Calculated properties

Task: estimate the r²SCAN ΔSCF on r²SCAN+rVV10 geometries result for a Ti atom (bonded to 4 Cl, and to O of the surface) of intact adsorbed TiCl4 on hydroxyl-covered anatase TiO₂(001) with a terminal OH density of 4.7 × 10¹⁴ cm⁻² (surface concentration Γ = 0.78 nm⁻²) (remark: not checked against measurements; the real surface's full reconstruction is left out; a bond of the surface opens; less sure, as electrons probably drifted into a level that the hole pulls down; less sure for a transition metal in a compound).
Answer: Ti 2p3/2 XPS peak shift in binding energy, referenced to Ti with 4 bonded Cl neighbours in TiCl₄ vapour -1.34 eV and final-state relaxation contribution to the Ti 2p3/2 chemical shift from titanium bonded to 4 chlorine atoms in the free TiCl₄ molecule -1.30 eV